Task: estimate the r²SCAN result for ternary skutterudite Ge₃Ir₂S₃.
Answer: formation energy -0.59 eV/atom

Q: What does r²SCAN give for monoclinic Ho₃ONSe₂ [#12]?
A: The formation energy is -2.62 eV/atom.

Task: estimate the r²SCAN+rVV10 result for orthorhombic Si₂Te [#59].
Answer: formation energy 0.07 eV/atom

Task: estimate the r²SCAN result for orthorhombic CsGd₂CuS₄ [#63].
Answer: formation energy -1.88 eV/atom

Task: estimate the r²SCAN result for monoclinic MnZr₂₄W₇N₄₈ [#8].
Answer: formation energy -1.39 eV/atom

Task: estimate the r²SCAN result for CoSn2 [I4/mcm].
Answer: formation energy 0.11 eV/atom

Q: What does r²SCAN give for delta-TiN (non-spin-polarized)?
A: The formation energy is -1.94 eV/atom.
Experiment gives TiN (Fm-3m) a formation enthalpy of -80 kcal/mol (298 K).

Q: What does r²SCAN+rVV10 give for monoclinic Bi₃InS₆ [#11]?
A: The formation energy is -0.52 eV/atom.

Task: estimate the r²SCAN+rVV10 result for chalcopyrite MgGeAs₂.
Answer: formation energy -0.34 eV/atom

Q: What does r²SCAN+rVV10 give for hexagonal AgCd₃ [#187]?
A: The formation energy is -0.03 eV/atom.
Experimentally, AgCd3 (P63/mmc) has a formation enthalpy of -20.6 kJ/mol (298 K).

Task: estimate the r²SCAN+rVV10 result for monoclinic Sr₂ZnMoO₆ [#14].
Answer: formation energy -2.66 eV/atom

Q: What does r²SCAN+rVV10 give for cubic ordered In₀.₈₇₅Ga₀.₁₂₅P [#216]?
A: The formation energy is -0.36 eV/atom.

Q: What does r²SCAN+rVV10 give for Fe3Al2Ge [P63/mmc]?
A: The formation energy is -0.15 eV/atom.

Q: What does HSE06+D3 give for monoclinic AsTe₁₆Se₇O₅₆ [#8]?
A: The formation energy is -0.83 eV/atom.

Task: estimate the r²SCAN result for hexagonal Er₅Ru₁₉P₁₂ [#189].
Answer: formation energy -0.94 eV/atom

Q: What does r²SCAN give for tetragonal ScB₄ [#127]?
A: The formation energy is -0.53 eV/atom.

Task: estimate the r²SCAN result for BaMg2Ge2 [I4/mmm].
Answer: formation energy -0.56 eV/atom

Task: estimate the r²SCAN result for cubic VPd₃ [#221].
Answer: formation energy -0.28 eV/atom

Q: What does r²SCAN give for tetragonal ordered Hg₀.₂₅Zn₀.₇₅Te [#121]?
A: The formation energy is -0.47 eV/atom.

Task: estimate the r²SCAN+rVV10 result for Li2CuSb [F-43m].
Answer: formation energy -0.47 eV/atom

Task: estimate the HSEsol result for triclinic Mg₃Cd₈ZnTe₁₂ [#1].
Answer: formation energy -0.66 eV/atom

Q: What does r²SCAN give for tetragonal CuHg₂GaSe₄ [#82]?
A: The formation energy is -0.41 eV/atom.

Task: estimate the r²SCAN+rVV10 result for Zr2Zn3Al [R-3m].
Answer: formation energy -0.45 eV/atom

Task: estimate the r²SCAN+rVV10 result for Sn2Te2Se [R-3m].
Answer: formation energy -0.30 eV/atom